First-principles data

- Co3Ni2O8 (C2/m): DFT-r2SCAN calculated band gap 0.0 eV
- Sr2OTe (Cmcm), (110) surface, 12.2 Å film: r2SCAN+D3(BJ)-ATM calculated band gap 2.2 eV